{"formula": "second intermediate in the aqueous cleavage of the Ga-O bond of Ga(OH)2(H2O)-OSi(OH)3 (a cluster model of a silicate of Ga) by HF", "case": "3 further explicit waters, etchant at 1 mol/L, a path on which the metal first binds the new group; at this point: with the bond whole and a new group other than water on the metal", "xc": "ωB97M-V/SMD//B3LYP-D4", "Wiberg index of the scissile Ga–O bond to the leaving group": 0.35, "intrinsic atomic orbital partial charge on the central gallium atom [e]": 1.39, "partial charge on the leaving oxygen from intrinsic atomic orbital analysis [e]": -0.85, "Ga–F Wiberg index for the newly created bond": 0.56}